According to HLE16, a (100) film of Rb2NiH4 (about 9 Å thick (on the ordered crystal's own axes), with Cl for the outermost H) has a calculated smallest direct gap of 1.896 eV. At the HSE06 level, Hf5N4 in I4/m (remark: doubtful: it includes the strain energy of another functional's geometry) shows an enthalpy of formation of -1.59 eV/atom. At the LDA level, Sn₂Pt₂S₇Te in Cm shows a calculated largest gap near EF of 0.369 eV and a calculated E_gap (HOMO-LUMO) of 0.369 eV. At the r2SCAN level, a (101)-oriented film of Ca₃W₂N₆ (about 8 Å thick (on the ordered crystal's own axes)) shows a calculated E_gap of 1.25 eV. At the HSE06 level, Sn incorporated on the C sublattice (site 3 of 3) in 6H-silicon carbide (1 in 24) (remark: doubtful: it includes the strain energy of another functional's geometry) shows an energy of substitution of 9.25 eV. According to PBEsol, vanadium incorporated on the Nb sublattice in Nb₃S₄ in P6₃/m (1 in 12) has a mean density of states in a window of roughly ±0.4 eV centred on EF of 0.418 states/eV per atom. At the HSE06 level, the (110) Nb₅W₄Mo surface in P4/mmm (6.8 Å film) (remark: doubtful) shows a mean density of states in a window of roughly ±0.2 eV centred on EF of 0.758 states/eV per atom. At the MS-PBEl level, Y₃PS₂ in P3̄m1 (remark: doubtful: it includes the strain energy of another functional's geometry) shows an enthalpy of formation of -1.97 eV/atom. At the HISS level, the (001) Zn₂ZrGe₂ surface in Cmcm (3.8 Å film) (remark: doubtful: it includes the strain energy of another functional's geometry) shows a surface energy γ of 1.26 J m⁻². According to HSE06, scandium dioxide in C2/m has a calculated E_gap of 5.23 eV. According to r2SCAN, Ga substituting for B (3-fold site) in TaMn2B4 in Immm (1 in 20) has a mean density of states in a window of roughly ±0.4 eV centred on EF of 0.265 states/eV per atom, a DOS spin polarization near EF of -15.29 %, a M_tot per cell of 23.57 μ_B and a maximum local spin moment of 2.498 μ_B. At the mBEEF level, the (110) Ta₈Nb surface in I4/mmm (13.9 Å film) (remark: doubtful: it includes the strain energy of another functional's geometry) shows a surface energy γ of 2.44 J m⁻². At the optB88-vdW level, a neutral Al vacancy (site 3 of 3) in Y₂NiAl₈ in P4/mmm (33-atom cell) shows a mean density of states in a window of roughly ±0.4 eV centred on EF of 0.318 states/eV per atom. At the AM05 level, the (100) Zn₂Sn₂GeO₈ surface in C2/m (15.6 Å film) (remark: doubtful: it includes the strain energy of another functional's geometry) shows a surface energy γ of 0.36 J m⁻². According to r2SCAN+D3(BJ), Se substituting for O (6-fold site) in hexagonal La2O3 in P-3m1 (1 in 18) has a calculated largest gap near EF of 3.825 eV and a calculated E_gap (HOMO-LUMO) of 3.825 eV. In the lab, undoped La2O3 (P-3m1) shows a band gap of 5.9 eV. At the HSE06 level, a (110)-oriented film of Sc₂FePt (about 11 Å thick, with Co for the outermost Fe) shows a mean density of states in a window of roughly ±0.2 eV centred on EF of 0.450 states/eV per atom.